vdW-DF-cx predicts that cubic GaPtTa<sub>6</sub> (Pm-3) (remark: doubtful: it includes the strain energy of another functional's geometry) has a formation energy of -0.25 eV per atom.
RPA@r²SCAN gives MnAlB (C2/m) a formation energy of -0.30 eV per atom.
MACE-MPA-0 (machine-learned potential) gives hexagonal lanthanum oxide a formation energy of -3.60 eV per atom. Experimentally, La2O3 (P-3m1) has a formation enthalpy of -1799 kJ/mol (298 K).
AM05 predicts that tetragonal MoNi<sub>3</sub>Pd<sub>4</sub> (P-4m2) (remark: doubtful: it includes the strain energy of another functional's geometry) has a formation energy of 0.01 eV per atom.
DFT-LDA gives tetragonal Au<sub>2</sub>NiZn (P4/mmm) (remark: doubtful: it includes the strain energy of another functional's geometry) a formation energy of -0.13 eV per atom.
GGA-PBEsol predicts that rhombohedral Al<sub>2</sub>BiGaO<sub>6</sub> (R3) (SL with (m, n) = (1, 1)) has a formation energy of -2.28 eV per atom.
GGA-PBEsol predicts that CdHgSeS (R-3m) (4 + 4 superlattice) has a formation energy of -0.28 eV per atom.
PET-MAD-S 1.6 (machine-learned potential) gives orthorhombic As<sub>2</sub>Ba<sub>2</sub>CuLi (Amm2) (SL with (m, n) = (2, 2)) a formation energy of -0.95 eV per atom.
optB88-vdW predicts that NiAs-type IrSn (remark: doubtful: it includes the strain energy of another functional's geometry) has a formation energy of -0.25 eV per atom.
PET-OMat-S (machine-learned potential) predicts that orthorhombic Ni<sub>2</sub>PdTa (Pmmn) has a formation energy of -0.35 eV per atom.
DFT-LDA gives orthorhombic CoMoRhTa (Pmmm) (remark: doubtful: it includes the strain energy of another functional's geometry) a formation energy of -0.20 eV per atom.
MACE-MPA-0 (machine-learned potential) predicts that LaCeCu2Si2 (P-3m1) (superlattice period 1 + 1) has a formation energy of -0.60 eV per atom.
GGA-PBEsol predicts that hexagonal Ag<sub>2</sub>Ba (P6/mmm) has a formation energy of -0.24 eV per atom.
r²SCAN predicts that cubic AgLi<sub>2</sub>Sb (F-43m) has a formation energy of -0.52 eV per atom.
HSE predicts that hexagonal AuGa<sub>2</sub>PdZr<sub>2</sub> (P-6m2) (SL with (m, n) = (1, 1)) has a formation energy of -0.74 eV per atom.
GGA-PBEsol predicts that tetragonal ordered Ba<sub>0.5</sub>Sr<sub>0.5</sub>Zn<sub>2</sub>Bi<sub>2</sub> (P4/mmm) (SL with (m, n) = (1, 1)) has a formation energy of -0.35 eV per atom.
GGA-PBEsol predicts that Ta2Co3Ru (R-3m) has a formation energy of -0.21 eV per atom.
DFT-LDA gives MoRuSi (Pnma) (remark: doubtful: it includes the strain energy of another functional's geometry) a formation energy of -0.41 eV per atom.
HSE predicts that tetragonal ordered Sr<sub>3</sub>Sn<sub>0.5</sub>Si<sub>0.5</sub>O (P4/mmm) (SL with (m, n) = (2, 2)) has a formation energy of -1.45 eV per atom.
r²SCAN gives cubic IrNbNi<sub>4</sub> (F-43m) a formation energy of -0.28 eV per atom.
SevenNet-0 (machine-learned potential) predicts that tetragonal Fe<sub>2</sub>InS<sub>2</sub> (I4/mmm) has a formation energy of -0.34 eV per atom.
SevenNet-0 (machine-learned potential) gives Ga4Se4TeS (Pmm2) (2 + 2 superlattice) a formation energy of -0.57 eV per atom.
HSE predicts that Pd2AlGa (P4/mmm) (1 + 1 superlattice) has a formation energy of -0.90 eV per atom.
SevenNet-l3i5 (machine-learned potential) gives CaPd2SiP (I4mm) a formation energy of -0.86 eV per atom.
GGA-PBEsol predicts that tetragonal CuLiO<sub>2</sub>Sr (P-4m2) (SL with (m, n) = (2, 2)) has a formation energy of -1.74 eV per atom.
GGA-PBEsol predicts that Sc2Ag2Cu2InGa (P-4m2) (1 + 1 superlattice) has a formation energy of -0.33 eV per atom.
SCAN gives SrLaAu4Sn4 (P4mm) (1 + 1 superlattice) (remark: doubtful: it includes the strain energy of another functional's geometry) a formation energy of -0.76 eV per atom.
r²SCAN gives BaSrFeRuO6 (R-3m) (2 + 2 superlattice) a formation energy of -2.19 eV per atom.
GGA-PBEsol gives hexagonal Ir<sub>3</sub>Nb (P6<sub>3</sub>/mmc) a formation energy of -0.63 eV per atom.
GGA-PBEsol predicts that hexagonal Co<sub>3</sub>Ni<sub>4</sub>Ru<sub>3</sub>Y<sub>2</sub> (P6/mmm) (SL with (m, n) = (1, 1)) has a formation energy of -0.11 eV per atom.
GGA-PBEsol gives orthorhombic Pd<sub>5</sub>Sn (Cmmm) a formation energy of -0.37 eV per atom.
GGA-PBEsol gives monoclinic AlK<sub>2</sub>RhS<sub>3</sub>Se (Cm) (SL with (m, n) = (1, 1)) a formation energy of -1.00 eV per atom.